At the DFT-r2SCAN level, the Mg-Zr-Au compound Mg$_{2}$ZrAu (No. 164) shows a density of 6.71 g/cm^3, a decomposition energy (negative if stable) of 140 meV per atom, a cohesive energy of 3.41 eV atom⁻¹ and a DOS at E$_{F}$ of 0.48 per eV per atom.
At the DFT-r2SCAN level, NaSr$_{2}$TcO$_{6}$ (sodium strontium technetium oxide) (No. 14) shows a density of 4.88 g/cm^3, a decomposition energy (negative if stable) of -41 meV per atom and a cohesive energy of 5.13 eV atom⁻¹.
According to DFT-r2SCAN, MoAgSi2 (P4mm) has a density of 7.36 g/cm^3, a decomposition energy (negative if stable) of 349 meV per atom, a cohesive energy of 4.46 eV atom⁻¹ and a DOS at E$_{F}$ of 0.47 per eV per atom.
At the DFT-r2SCAN level, Ca$_{5}$Zr$_{3}$Ge$_{7}$TeO$_{28}$ (No. 10) shows a density of 5.40 g/cm^3, a decomposition energy (negative if stable) of 10 meV per atom and a cohesive energy of 5.65 eV atom⁻¹.
At the DFT-r2SCAN level, SrSb$_{2}$Te$_{4}$ (No. 166) shows a density of 5.63 g/cm^3, a decomposition energy (negative if stable) of 61 meV per atom and a cohesive energy of 2.89 eV atom⁻¹.
According to r²SCAN+rVV10, BiIn$_{3}$Te$_{6}$ (bismuth indium telluride) (No. 62) has a density of 6.14 g/cm^3, a decomposition energy (negative if stable) of 33 meV per atom and a cohesive energy of 2.90 eV atom⁻¹.
At the r²SCAN+U level, trirutile nickel tantalate shows a density of 8.41 g/cm^3 and a decomposition energy (negative if stable) of -35 meV per atom.
At the revTPSS level, cementite-type Pd$_{3}$Si shows a density of 10.18 g/cm^3 and a DOS at E$_{F}$ of 0.19 per eV per atom. Measurements on it find a density of 10.12 g/cm³ (Fe3C type).
At the r²SCAN+rVV10 level, LiMn$_{2}$FeTe$_{4}$ (lithium manganese iron telluride) (No. 121) shows a density of 4.78 g/cm^3, a decomposition energy (negative if stable) of 53 meV per atom and a cohesive energy of 3.42 eV atom⁻¹.
According to r²SCAN+rVV10, YCrNbO$_{7}$ (yttrium chromium niobium oxide) (No. 2) has a density of 4.03 g/cm^3, a decomposition energy (negative if stable) of 45 meV per atom and a cohesive energy of 6.25 eV atom⁻¹.
At the DFT-r2SCAN level, BaZrNbSe$_{5}$ (barium zirconium niobium selenide) (No. 2) shows a density of 5.35 g/cm^3, a decomposition energy (negative if stable) of 62 meV per atom, a cohesive energy of 4.88 eV atom⁻¹ and a DOS at E$_{F}$ of 0.15 per eV per atom.
According to r²SCAN+rVV10, ordered InTe$_{0.5}$Se$_{0.5}$ (No. 187) has a density of 5.58 g/cm^3, a decomposition energy (negative if stable) of 19 meV per atom and a cohesive energy of 3.15 eV atom⁻¹.
At the DFT-r2SCAN level, Sc$_{4}$N (scandium nitride) (No. 166) shows a density of 3.33 g/cm^3, a decomposition energy (negative if stable) of 13 meV per atom, a cohesive energy of 5.05 eV atom⁻¹ and a DOS at E$_{F}$ of 0.49 per eV per atom.
At the r²SCAN+rVV10 level, YSnVS$_{5}$ (yttrium tin vanadium sulfide) (No. 12) shows a density of 4.29 g/cm^3, a decomposition energy (negative if stable) of 88 meV per atom, a cohesive energy of 4.77 eV atom⁻¹ and a DOS at E$_{F}$ of 0.06 per eV per atom.
At the DFT-r2SCAN level, SnTa$_{2}$O$_{6}$ (tin tantalum oxide) (No. 15) shows a density of 8.19 g/cm^3, a decomposition energy (negative if stable) of -31 meV per atom and a cohesive energy of 6.73 eV atom⁻¹.
At the r²SCAN+U+rVV10 level, MnFe3In4O12 (P21/m) shows a density of 6.21 g/cm^3 and a decomposition energy (negative if stable) of 7 meV per atom.
At the r²SCAN+U level, CoGaGeO$_{5}$ (No. 10) shows a density of 5.85 g/cm^3 and a decomposition energy (negative if stable) of 39 meV per atom.
According to r²SCAN+rVV10, MnS (manganese monosulfide) (No. 166) has a density of 3.45 g/cm^3 and a cohesive energy of 4.29 eV atom⁻¹. In experiments on MnS (Fm-3m), the cohesive energy is 773 kJ/mol (heats of formation). In experiments on MnS (cubic), the density is 3.99 g/cm³ (298 K).
According to DFT-r2SCAN, Ti$_{3}$VFe$_{2}$C (titanium vanadium iron carbide) (No. 227) has a density of 5.80 g/cm^3, a decomposition energy (negative if stable) of 50 meV per atom, a cohesive energy of 5.49 eV atom⁻¹ and a DOS at E$_{F}$ of 0.71 per eV per atom.
According to r²SCAN+rVV10, W$_{3}$S$_{7}$ (tungsten sulfide) (No. 166) has a density of 7.23 g/cm^3, a decomposition energy (negative if stable) of 324 meV per atom, a cohesive energy of 5.17 eV atom⁻¹ and a DOS at E$_{F}$ of 0.30 per eV per atom.
At the r²SCAN+rVV10 level, CuCdSi$_{3}$As$_{5}$ (No. 5) shows a density of 4.86 g/cm^3, a decomposition energy (negative if stable) of 58 meV per atom, a cohesive energy of 3.60 eV atom⁻¹ and a DOS at E$_{F}$ of 0.01 per eV per atom.
According to DFT-r2SCAN, ordered Sr$_{0.6}$Ca$_{0.4}$O (No. 65) has a density of 4.27 g/cm^3, a decomposition energy (negative if stable) of 109 meV per atom and a cohesive energy of 5.34 eV atom⁻¹.
At the DFT-r2SCAN level, Mg2Nb3W5 (Cmcm) shows a density of 11.65 g/cm^3, a decomposition energy (negative if stable) of 34 meV per atom, a cohesive energy of 6.27 eV atom⁻¹ and a DOS at E$_{F}$ of 0.44 per eV per atom.
According to r²SCAN+rVV10, Ag2CuSbO4 (P2/c) has a density of 7.22 g/cm^3, a decomposition energy (negative if stable) of 85 meV per atom and a cohesive energy of 3.95 eV atom⁻¹.
At the DFT-r2SCAN level, SrCoMnN2 (Cc) shows a density of 5.66 g/cm^3, a decomposition energy (negative if stable) of 115 meV per atom and a cohesive energy of 4.42 eV atom⁻¹.
According to DFT-r2SCAN, Be$_{4}$AlHC$_{2}$O (No. 186) has a density of 2.16 g/cm^3, a decomposition energy (negative if stable) of 159 meV per atom and a cohesive energy of 5.05 eV atom⁻¹.
According to r²SCAN+rVV10, YF$_{3}$ (yttrium trifluoride) (No. 63) has a density of 5.13 g/cm^3, a decomposition energy (negative if stable) of 27 meV per atom and a cohesive energy of 6.27 eV atom⁻¹. In the lab, YF3 (Pnma) shows a density of 5.069 g/cm³ and a cohesive energy of 6.14 eV per atom (heats of formation).
According to DFT-r2SCAN, La$_{4}$Zn$_{5}$P (lanthanum zinc phosphide) (No. 71) has a density of 6.13 g/cm^3, a decomposition energy (negative if stable) of 100 meV per atom, a cohesive energy of 3.22 eV atom⁻¹ and a DOS at E$_{F}$ of 0.62 per eV per atom.
According to DFT-r2SCAN, the La-Mn-Ni compound LaMnNi$_{2}$ (No. 194) has a density of 7.00 g/cm^3, a decomposition energy (negative if stable) of 33 meV per atom, a cohesive energy of 4.36 eV atom⁻¹ and a DOS at E$_{F}$ of 0.59 per eV per atom.
According to DFT-r2SCAN, ScPtZn2 (Pmmn) has a density of 9.88 g/cm^3, a decomposition energy (negative if stable) of 24 meV per atom, a cohesive energy of 3.92 eV atom⁻¹ and a DOS at E$_{F}$ of 0.39 per eV per atom.
At the r²SCAN+rVV10 level, Gd$_{2}$PdAuSe$_{5}$ (gadolinium palladium gold selenide) (No. 2) shows a density of 8.08 g/cm^3, a decomposition energy (negative if stable) of 41 meV per atom and a cohesive energy of 4.65 eV atom⁻¹.
At the r²SCAN+rVV10 level, GeMo$_{2}$O$_{7}$ (No. 62) shows a density of 5.84 g/cm^3, a decomposition energy (negative if stable) of 58 meV per atom, a cohesive energy of 5.61 eV atom⁻¹ and a DOS at E$_{F}$ of 0.28 per eV per atom.